Computed values

Q: What does HSE06 hybrid DFT give for the (100) face of CaFeO2Cl in C2/m, No. 12 (14.1 Å thick layer) (remark: not the ground state)?
A: The E_vac − E_VBM is 6.93 eV.

Q: What does HSE06 hybrid DFT give for the (10-11) face of intermetallic VW8Mo4 in R-3m, No. 166 (3.8 Å thick layer)?
A: The computed band gap Eg is 0.00 eV.

Q: What does PBEsol0 give for aluminum indium antimonide (AlIn5Sb6) in P31m, No. 157?
A: The E_mix (ref. InSb and AlSb, both P63mc) is 1.050 meV/atom.

Task: estimate the HSE06 hybrid DFT result for a neutral W-on-Mo antisite in WTiMo2Te8 in P-6m2 (48-atom cell, from the pure elements) (remark: doubtful: it includes the strain energy of another functional's geometry).
Answer: E_form 0.59 eV